Simulation summary

crystal; space group; system; functional; result
ordered Hg₀.₅Cd₀.₅Te; Pmn2₁, orthorhombic; point defect V(Cd), in the growth that favours it most; r2SCAN+rVV10 with HSE06 band edges; "formation energy with Fermi level at valence band top (charge +3) 1.79 eV; formation energy with Fermi level at valence band top (charge +2) 1.31 eV; formation energy with Fermi level at valence band top (charge 0) 1.22 eV; formation energy with Fermi level at valence band top (charge -2) 1.81 eV"
InBiS₃; P2₁/m, monoclinic; point defect V(Bi), in the growth that favours it most; r2SCAN+rVV10 with HSE06 band edges; formation energy with Fermi level at valence band top (charge -3) 4.28 eV